DFT results

Q: What does DFT-LDA give for TaSi2C3 [P63mc]?
A: The cell volume per atom is 11.3 Å3/atom.

Q: What does LAK give for NiSnGe [#216]?
A: The cell volume per atom is 18.6 Å3/atom.

Task: estimate the TPSS result for ordered Mg0.5Zn0.5Se [#31].
Answer: cell volume per atom 26.1 Å3/atom

Q: What does r2SCAN meta-GGA give for IrNi2MgB [P4/mmm]?
A: The cell volume per atom is 12.0 Å3/atom.

Task: estimate the r2SCAN meta-GGA result for TiGe3C4 [#160].
Answer: formation energy 0.19 eV atom⁻¹

Q: What does WC give for TaRhPt2 [P4/mmm] (remark: doubtful: it includes the strain energy of another functional's geometry)?
A: The formation energy is -0.68 eV atom⁻¹.

Task: estimate the r2SCAN+rVV10 result for PtSBr2 [#11] (biaxially strained by +2% in the (100) plane, cell otherwise fixed).
Answer: avg. NN distance r_NN 2.341 angstrom, minimum first-shell distance around Pt 2.308 angstrom and distance from Pt to its farthest first-shell neighbor 2.503 angstrom

Task: estimate the r2SCAN meta-GGA result for Li2MgI4 [#65].
Answer: low-frequency dielectric constant 12.1

Task: estimate the PET-MAD-S 1.6 (machine-learned potential) result for Hg2Zn4TeSSe4 [#5].
Answer: cell volume per atom 25.2 Å3/atom

Q: What does HSE06 hybrid DFT give for BaPd2Pt2Ag [#44]?
A: The cell volume per atom is 19.5 Å3/atom.

Q: What does r2SCAN meta-GGA give for HfTiSi2 [Amm2]?
A: The calculated band gap E_g is 0.00 eV.

Task: estimate the DFT-LDA result for PbGeP2 [I-42d] (remark: without LO-TO splitting).
Answer: highest Γ-point phonon frequency 375 cm⁻¹

Task: estimate the PET-MAD-S 1.6 (machine-learned potential) result for NbPt [#38] (+1% uniaxial strain parallel to [001]).
Answer: minimum optical phonon frequency ω_min at the Γ point (imaginary modes negative) 80.16 cm⁻¹

Q: What does r2SCAN meta-GGA give for Ag2PdS2 [#36]?
A: The cell volume per atom is 18.7 Å3/atom.

Q: What does TM give for Ti6HfAl [P-6m2]?
A: The cell volume per atom is 17.5 Å3/atom.

Q: What does DFT-LDA give for GeSn6C [#156] (biaxially strained by +2.4% in the (0001) plane, cell otherwise fixed)?
A: The average DOS within approximately ±0.2 eV of the Fermi level is 0.307 states/eV per atom.

Q: What does SCAN+rVV10 give for HfTa2C2 [Immm]?
A: The cell volume per atom is 13.4 Å3/atom.

Task: estimate the HSE06 hybrid DFT result for SnTe2 [P-3m1].
Answer: average DOS within approximately ±0.2 eV of the Fermi level 0.527 states/eV per atom and average Fermi velocity 8.559 10⁵ m/s

Q: What does PET-OMAD-S (machine-learned potential) give for BaCa3Se4 [Pm-3m]?
A: The bulk modulus B is 48 GPa.

Task: estimate the SevenNet-0 (machine-learned potential) result for InSb [Cmcm] (+3.6% biaxial strain in the (010) plane) (remark: doubtful).
Answer: energy relative to the unstrained structure 14.48 meV/atom and mean in-plane stress σ_∥ (positive = tensile) 1.972 GPa

Task: estimate the DFT (PBEsol) result for ordered Zr0.2Ti0.8C [#87] (using the TaTi4C5 cell parameters).
Answer: average DOS within approximately ±0.2 eV of the Fermi level 0.145 states/eV per atom

Q: What does MACE-MPA-0 (machine-learned potential) give for Mg3BN3 [#123] (biaxially strained by +1.6% in the (001) plane, cell otherwise fixed)?
A: The energy relative to the unstrained structure is 3.777 meV/atom and the mean in-plane stress σ_∥ (positive = tensile) is 3.394 GPa.

Q: What does DFT (PBEsol) give for MgZrIrNi [#216]?
A: The average DOS within approximately ±0.2 eV of the Fermi level is 0.598 states/eV per atom and the average Fermi velocity is 4.898 10⁵ m/s.

Q: What does HSE06 hybrid DFT give for Cs3NbSe3Te [#160]?
A: The cell volume per atom is 43.2 Å3/atom.

Task: estimate the r2SCAN+SOC result for Mo2Ge [#139].
Answer: cell volume per atom 15.1 Å3/atom

Q: What does DFT (PBEsol) give for ordered AlP0.2Sb0.8 [#44]?
A: The formation energy is -0.18 eV atom⁻¹.

Q: What does DFT-LDA give for ordered Cs0.75Rb1.25Te [#6]?
A: The formation energy is -1.14 eV atom⁻¹.

Task: estimate the r2SCAN meta-GGA result for ScInCO [#186].
Answer: effective mass of electrons 0.33 mₑ

Task: estimate the DFT (PBEsol) result for RuZn2 [P4/mmm].
Answer: ρ(300 K) 16.5 uOhm cm

Task: estimate the PBEsol+D3(BJ) result for SrGaP [#129].
Answer: formation energy -0.67 eV atom⁻¹

Task: estimate the r2SCAN meta-GGA result for Ba3STe2 [#164].
Answer: formation energy -2.20 eV atom⁻¹

Task: estimate the WC result for NiPdZn2As2 [#115].
Answer: average DOS within approximately ±0.2 eV of the Fermi level 0.348 states/eV per atom